Calculated properties

formula; case; functional; remark; apparent reaction barrier measured from the isolated neutral site and gaseous HF [eV]
regular Hf-O bond near the interface of HfO2/nitrided SiO2 on Si(001); 1.1 Å into the amorphous SiO2 from interface 2, the first interface of SiO2 with HfO2, total charge 0, reaction: Hf-O + HF → Hf-F + H-O; HSE06; "one path at one site in one model; a doubtful saddle; may include a change elsewhere in the stack; no saddle lies above both ends; not checked against measurements"; 1.60
O vacancy near the amorphous Al₂O₃/amorphous SiO₂ interface; 6.1 Å into the amorphous SiO2 from interface 1, total charge 0, reaction: among the atoms of Si-Si + HF, a step that breaks F-H and forms Si-H and Si-F; r2SCAN; "one path at one site in one model; a more direct path may be much lower; may include a change elsewhere in the stack; not checked against measurements"; -0.18